TASK gives RbKS (F-43m, No. 216) (remark: doubtful) a directionally averaged hole effective mass (harmonic mean) of 3.864 m_e.